compound, space group, case, theory, remark, result
amorphous In-Ga-Zn oxide (In:Ga:Zn = 1:2:1), -, "Zn atom (bonded to 4 O; 3.05 Å from the defect) at an O vacancy holding one H (charge -1; as H on metal; the missing O was bonded to 3 Ga; nearest metals In at 1.6 Å, Zn at 1.7 Å, In at 2.6 Å, Ga at 2.7 Å and Zn at 3.9 Å)", DFT-r2SCAN, "such values missed their lab check; a learned potential made the glass; metals trap two of the electrons, and in HSE06 such forms are almost never as stable as charge +1", zinc-67 quadrupolar coupling C_Q 28.3 MHz; asymmetry ηQ of the quadrupole coupling tensor 0.34
monoclinic InGaZnO4, "P2/m, #10", "V_{O}–V_{Ga}, with its cations ordered, on the O site with 2 Ga + 2 Zn neighbours at a mean 1.99 Å, net spin 1 μB at charge 0 and 0 μB at charge -1", HISS, such values missed their lab check, "vertical PL energy, conduction band electron captured by the defect at q = 0 0.94 eV; vertical optical ionization energy, electron to the conduction band, initial charge state -1 3.57 eV; photon energy of vertical emission on hole capture at charge -1, if radiative 0.47 eV; Franck-Condon photoionization energy for hole release from charge 0 3.10 eV"
gaseous SeCl(SH), -, name: chloro(sulfanyl)selenium, CCSD(T)//ωB97X-D3(BJ), not checked against measurements, vertical ionization potential 9.34 eV; adiabatic ionization energy 8.98 eV; vertical first electron affinity 0.38 eV; adiabatic electron affinity Eea 1.80 eV
"amorphous SiOCN (hydrogen content 11 at.%, cell composition Si40O40N18C10H14)", -, "reaction Si-O + NH3 → Si-NH2 + H-O of one molecule with one Si-O bond, at one 1.65 Å bond picked for a low transition state and for a low product, with the attacked Si bonded to 2 O and 2 N, and the leaving O to 2 Si at an angle of 134° to the bond", rev-vdW-DF2 on r²SCAN+rVV10 geometries, not checked against measurements; the glass is a bond-switching model, pre-reactive complex energy relative to the separated reactants (free molecule and empty glass) -0.63 eV
wurtzite AlN with Ga on 83.3% of the cation sites, -, "stress-free, one quasi-random Ga40Al8N48 cell", DFT-PBEsol, -, a 3.170 angstrom; unit-cell parameter c 5.157 angstrom
SiCl4 on Si(111) whose top Si atoms each carry one Cl, -, "coverage 0.87 per nm², intact", HSE06-D3//r²SCAN+rVV10, not checked against measurements, adsorption energy (negative if bound) -0.37 eV
the gas-phase reaction CH3NHCH2CH2N(CH3)CH3 → CH3N(CH3)CH2CH2NCH2 + H2, -, -, RPBE//PBE0-D3(BJ), the same calculation in ωB97M-V missed its lab check on main-group barriers, ΔH‡ at 298 K for one step 262.6 kJ mol⁻¹
clean TiN (100) facet, -, "reaction RuO4 → RuO3* + O* at a full inhibitor layer of N,N-dimethylaniline (bound by PhNMe2 → C8H10N* + ½ H2; 2.2 per nm²), 1.78 nm² cell", r²SCAN+rVV10, not checked against measurements; its electronic state is in doubt, "reaction energy to the adsorbed products, relative to the separated reactants -5.97 eV"
alpha-quartz GeO2, P3121, "vacancy of O next to interstitial H, charge 0, spin 1/2, about C1 symmetry, nucleus: O with 2 Ge at 1.73 to 1.79 Å, 1.79 Å from the atom with the most spin", DFT-HSE06, this charge is never the stable one, p-projected spin magnetization within the atom's PAW sphere 0.060 electrons
the reaction CH3* → CH2* + H* on Ni(111), -, -, rev-vdW-DF2, this method missed its lab check, barrier height from the adsorbed reactant to the transition state 0.65 eV
gas-phase dissociative ionization e⁻ + C5F12 → n-C4F9 + CF3⁺ + 2 e⁻, -, parent molecule: perfluoropentane, ωB97M-V//ωB97X-D3(BJ), -, thermodynamic threshold (T = 0 K) 12.85 eV
otherwise H-passivated Ge(110) surface, -, "reaction SiHCl3(g) → SiHCl2* + Cl* (dissociative adsorption) at two bonded surface atoms (bare Ge and bare Ge), 1.36 nm² cell", transition-state theory on r²SCAN+rVV10, this method missed its lab check on barriers, "common logarithm of the barrier-crossing frequency per free site, in s⁻¹, from the gas at 1 Torr and 300 °C -0.7; common logarithm of the barrier-crossing frequency per free site, in s⁻¹, from the gas at 1 Torr and 400 °C -0.5; common logarithm of the barrier-crossing frequency per free site, in s⁻¹, from the gas at 1 Torr and 500 °C -0.3; log10 of the rate constant in s⁻¹ from the adsorbed state at 300 °C 7.7; log10 of the rate constant in s⁻¹ from the adsorbed state at 400 °C 8.2; log10 of the rate constant in s⁻¹ from the adsorbed state at 500 °C 8.7"
CsCl-type CaPd, -, r2SCAN structure, r²SCAN + SOC + Boltzmann transport with a constant mean free path, the same calculation in r2SCAN missed its lab check, "295 K Hall concentration (unsigned, from the mean Hall coefficient) 5.76 ×10²² cm⁻³; Hall mobility μH at 295 K per nanometer of mean free path 0.634 cm²/(V s)"
cubic TaN, "Fm-3m, #225", "randomly distributed substitutional O on N sites, 12.0 per 100 lattice sites, or 24% of the N sites, atoms at rest, averaged over directions", LDA + Kubo-Greenwood on PBEsol geometries, "not checked against measurements; the perfect host distorts too; part may come from the host's own distortion; the lattice partly rebuilt itself on relaxing; a cell changed shape, which a film might not allow", electrical resistivity in the T → 0 limit 182 μΩ-cm; residual resistivity per unit defect concentration 15 μΩ cm per % of sites
PSG with a 1:8 P:Si atomic ratio (modeled as Si32P4O74), -, "reaction P-O + HF → P-F + H-O of one molecule with one P-O bond, at one 1.56 Å bond picked as typical, with the attacked P bonded to 4 O, and the leaving O to 1 P and 1 Si at an angle of 143° to the bond", r²SCAN+rVV10, "barely checked against measurements; the glass is a bond-switching model; other bonds change too; probably about 0.2 eV too low, to judge by coupled cluster on molecules; the highest of 3 saddles; the H passes by way of another atom; a higher saddle may lie on the way", reaction barrier measured from the free molecule and the empty glass 0.84 eV; activation energy Ea from the lowest-energy pre-reaction state at the bond 1.49 eV
(0001) face of AlN with three quarters of its outermost aluminum atoms bound to NH2 and the remainder to NH3, -, "O atom (bonded to Mo; accepting an H bond from N; one of 2 alike) of intact adsorbed MoO2Cl2, coverage 1.00 per nm²", r²SCAN on r²SCAN+rVV10 geometries, the slab has an unscreened polarization field, ground-state partial charge on O from Bader analysis -0.81 e
amorphous HfO2 surface bearing 6.7 OH groups per nm², -, "HfCl4 adsorbed, 1.19 nm² cell", transition-state theory on HSE06-D3(BJ)//r²SCAN+rVV10, not checked against measurements; one patch of a glass that a learned potential made, Arrhenius E_des for intact molecular desorption at 250 °C 2.91 eV; log10 of the first-order rate constant for molecular desorption in s⁻¹ at 150 °C -17.2; log10 of the first-order rate constant for molecular desorption in s⁻¹ at 250 °C -10.5; log10 of the first-order rate constant for molecular desorption in s⁻¹ at 350 °C -6.0; log10 of the first-order rate constant for molecular desorption in s⁻¹ at 450 °C -2.8
rutile TiO2 with 1 Ti replaced by Al and 1 by Ta in a supercell of 8 formula units, -, "lowest arrangement found, (101) film clamped to the lattice of MoO2, space group P1, the ideal rutile cell's axes, single domain at 0 K and fixed strain", DFT-PBEsol, the same calculation in r2SCAN+rVV10 missed its lab check; for one orientation of the dopants; undoped rutile TiO2 comes out much too soft, "large-signal out-of-plane permittivity over ±1 MV/cm 106; change in out-of-plane polarization from 0 to 1 MV/cm, for the stiffer sign of the field 9.27 μC cm⁻²; stored energy density U (E = 1 MV/cm, out of plane, stiffer polarity) 4.34 J/cm³"
H interstitial in 4:2:3 (In:Ga:Zn) amorphous In-Ga-Zn oxide, -, "168-atom sample no. 4, Fermi level at the conduction band minimum, against ½H2", DD-PBE0, "a learned potential made the glass; the activation energy is too high, to judge by measurements", "E_f + Em (lowest formation energy, long-range migration barrier), q = +1 0.61 eV"
MoH2Cp adsorbed on Si-terminated hexagonal MoSi2(10-11), -, -, rev-vdW-DF2, this method missed its lab check, "formation energy relative to Mo(s), CH4(g) and H2(g) 3.56 eV"
aqueous-phase [Mn(OH)4(H2O)2]−, -, "octahedral, quintet", ωB97M-V/SMD//B3LYP-D4 with no outer waters, a structure keeps a stray imaginary mode, intrinsic atomic orbital partial charge on manganese 1.63 e; average IAO charge per hydroxide ligand -0.68 e; average net charge per water ligand from IAO population analysis 0.04 e; q_IAO(most positive H) 0.416 e; Mn atomic spin density 3.87
diffusion of the Si self-interstitial along the Σ11 (113)[1-10] symmetric tilt grain boundary in fluorite NiSi2, -, -, DFT-r2SCAN, not checked against measurements, Em along [1-10] 1.20 eV; Em along [33-2] 1.86 eV
monoclinic Ga2O3, -, "B_{i}, in the growth that favours it most, with chemical potentials relative to the elements of -1.44 eV for B", r²SCAN with HSE06 band edges, a lower state may be missing; not checked against measurements, E_form at the VBM (q = +1) 0.49 eV
short-circuited Pd(111)/Hf0.5Zr0.5O2(111)/Pd(111) capacitor with the film in the ferroelectric Pca2_1 phase, -, "6 cation planes thick, ordered alloy, fcc Pd strained to fit the film, abrupt single-domain model, polarization counted from cubic fluorite", r²SCAN+rVV10, not checked against measurements, out-of-plane polarisation at the film centre normalised to the bulk value 94 %